Calculated properties

PBEsol run on Ba2LaNbO6 (space group C2/m), -1% biaxial strain in the (001) plane finished: lattice constant a = 10.35 Å, lattice constant b = 5.987 Å, lattice constant c = 6.159 Å, density = 6.357 g/cm³, mean distance to the nearest neighbour = 2.171 Å, shortest distance from O to its first shell of neighbours = 1.993 Å
PBE run on Mg₂ZnO₃ (space group P-6m2) finished: lattice constant a = 3.514 Å, lattice constant c = 12.91 Å, density = 3.897 g/cm³, mean distance to the nearest neighbour = 2.029 Å, shortest distance from Mg to its first shell of neighbours = 2.029 Å, longest distance from Mg to its first shell of neighbours = 2.167 Å
PBEsol run on IrCoAl₄ (space group Cmmm) finished: lattice constant a = 5.417 Å, lattice constant b = 8.380 Å, lattice constant c = 4.169 Å, density = 6.301 g/cm³, mean distance to the nearest neighbour = 2.475 Å, shortest distance from Ir to its first shell of neighbours = 2.495 Å
r²SCAN run on Ag2ThN2 (space group P-3), at 6 GPa finished: lattice constant a = 6.665 Å, lattice constant c = 5.905 Å, density = 10.43 g/cm³, mean distance to the nearest neighbour = 2.234 Å, mean distance from the Ag site to its 2 nearest neighbours = 2.345 Å
PBE run on AgNiAsBr (space group R3m) finished: lattice constant a = 3.579 Å, lattice constant c = 21.95 Å, density = 6.575 g/cm³, mean distance to the nearest neighbour = 2.530 Å, shortest distance from Ni to its first shell of neighbours = 2.409 Å, longest distance from Ni to its first shell of neighbours = 2.591 Å
r²SCAN run on Ge2Sb2SeSTe3 (space group Cm), at 8 GPa finished: lattice constant a = 12.57 Å, lattice constant b = 5.638 Å, lattice constant c = 8.904 Å, density = 6.513 g/cm³, mean distance to the nearest neighbour = 2.672 Å, shortest distance from S to its first shell of neighbours = 2.559 Å
PBEsol run on ordered Ge₀.₂₅Si₀.₇₅O₂ (space group Immm), at 4 GPa finished: lattice constant a = 5.448 Å, lattice constant b = 5.958 Å, lattice constant c = 6.004 Å, density = 4.855 g/cm³, mean distance to the nearest neighbour = 1.774 Å, shortest distance from O to its first shell of neighbours = 1.757 Å
r²SCAN run on wurtzite zinc sulfide finished: lattice constant a = 3.804 Å, lattice constant c = 6.244 Å, density = 4.135 g/cm³, mean distance to the nearest neighbour = 2.333 Å; vs expt.: a = 3.814, c = 6.258 Å (wurtzite, metastable phase, stable above 1020 C), density = 4.09 g/cm³ (wurtzite 2H, X-ray density)
rev-vdW-DF2 run on Pb8S3Se5 (space group Pm), -0.8% biaxial strain in the (001) plane finished: lattice constant a = 4.271 Å, lattice constant b = 8.541 Å, lattice constant c = 12.23 Å, density = 7.998 g/cm³, mean distance to the nearest neighbour = 3.002 Å, shortest distance from Pb to its first shell of neighbours = 2.977 Å
PBE+U run on Mn3Al2VO8 (space group C2/m) finished: lattice constant a = 10.23 Å, lattice constant b = 5.920 Å, lattice constant c = 6.132 Å, β of the conventional cell = 124.3 °
PBEsol run on ordered GaP₀.₅Sb₀.₅ (space group P-4m2) finished: lattice constant a = 4.076 Å, lattice constant c = 5.792 Å, density = 5.043 g/cm³, mean distance to the nearest neighbour = 2.458 Å, shortest distance from Sb to its first shell of neighbours = 2.593 Å, longest distance from Sb to its first shell of neighbours = 2.593 Å
PBEsol run on RuW₇ (space group Im-3m), +0.8% uniaxial strain along [111] finished: lattice constant a = 6.284 Å, density = 18.58 g/cm³, mean distance to the nearest neighbour = 2.715 Å, shortest distance from W to its first shell of neighbours = 2.715 Å, longest distance from W to its first shell of neighbours = 2.740 Å, mean transverse strain = -0.234 %
r²SCAN run on GeC5Si2 (space group Cm), -1% uniaxial strain along [100] finished: lattice constant a = 9.766 Å, lattice constant b = 2.991 Å, lattice constant c = 5.229 Å, density = 4.160 g/cm³, mean distance to the nearest neighbour = 1.740 Å, shortest distance from C to its first shell of neighbours = 1.569 Å
PBE run on ScZnTlC₂ (space group P-4m2), at 15 GPa finished: lattice constant a = 3.726 Å, lattice constant c = 5.266 Å, density = 7.693 g/cm³, mean distance to the nearest neighbour = 2.213 Å, shortest distance from Sc to its first shell of neighbours = 2.162 Å, longest distance from Sc to its first shell of neighbours = 2.162 Å
PBEsol run on PtNiSi₂ (space group P2₁), +1% biaxial strain in the (001) plane finished: lattice constant a = 5.854 Å, lattice constant b = 5.444 Å, lattice constant c = 6.781 Å, density = 9.527 g/cm³, mean distance to the nearest neighbour = 2.341 Å, shortest distance from Pt to its first shell of neighbours = 2.398 Å
PBE run on Ga₂AlAs₃ (space group Imm2), +0.8% uniaxial strain along [010] finished: lattice constant a = 4.065 Å, lattice constant b = 12.28 Å, lattice constant c = 5.716 Å, density = 4.552 g/cm³, mean distance to the nearest neighbour = 2.487 Å, shortest distance from Ga to its first shell of neighbours = 2.490 Å